First-principles data

BaFe2P2 (I4/mmm), (001) surface / r2SCAN / surface energy γ 0.8 J m-2